With SevenNet-l3i5 (machine-learned potential), we obtain for FeRh8 (space group I4/mmm) a modulus of rigidity (Hill average) of 97.66 GPa, a Young's modulus E in the Hill approximation of 259.9 GPa, an elastic modulus C11 of 412.1 GPa, an elastic modulus C12 of 127.2 GPa, an elastic modulus C13 of 224.1 GPa and an elastic modulus C33 of 330.7 GPa. With r²SCAN, we obtain for ordered SnS0.25Te0.75 (space group R3m) (at the lattice parameters of Ge4STe3) a modulus of rigidity (Hill average) of 25.61 GPa, a Young's modulus E in the Hill approximation of 69.06 GPa, an elastic modulus C11 of 110.9 GPa, an elastic modulus C12 of 42.01 GPa, an elastic modulus C13 of 73.28 GPa and an elastic modulus C33 of 83.35 GPa. Calculations on VMo4 (space group I4/m) with PET-OMat-S (machine-learned potential) yield a modulus of rigidity (Hill average) of 99.49 GPa, a Young's modulus E in the Hill approximation of 262.1 GPa, an elastic modulus C11 of 382.6 GPa, an elastic modulus C12 of 186.5 GPa, an elastic modulus C13 of 148.1 GPa and an elastic modulus C33 of 420.0 GPa. With GGA-PBEsol, we obtain for TiSiC2 (space group P63mc) a modulus of rigidity (Hill average) of 71.78 GPa, a Young's modulus E in the Hill approximation of 191.1 GPa, an elastic modulus C11 of 342.2 GPa, an elastic modulus C12 of 119.2 GPa and an elastic modulus C13 of 101.6 GPa.